Simulation summary

| formula | symmetry | method | V/N [A^3/atom] |
|---|---|---|---|
| titanium orthosilicate | P2/c | DFT-PBEsol | 8.9 |
| Sc4Cu4O4SSe3 | P4mm | DFT-r2SCAN | 14.5 |
| CdAgCu | I4mm | DFT-r2SCAN | 16.2 |
| CsTlTiCl5Br | Imm2 | DFT (LDA) | 25.5 |
| Li2ScO6Cl | R-3 | DFT-r2SCAN | 9.1 |
| RbSnP | P3m1 | DFT-r2SCAN | 31.7 |
| Mg2HgZn5Se8 | P3m1 | DFT-r2SCAN | 24.4 |
| M-fergusonite lutetium niobate | - | DFT-PBEsol | 11.7 |